formula	symmetry	system	method	remark	surface formation energy [J/m²]
Hf₂Ti₂N₃	C2/m, no. 12	(001) face, 10.1 Å film	optB88-vdW	doubtful: it includes the strain energy of another functional's geometry	2.34
La2Sb	P4/nmm	(101) surface, 4.1 Å film	HSE03	doubtful: it includes the strain energy of another functional's geometry	0.94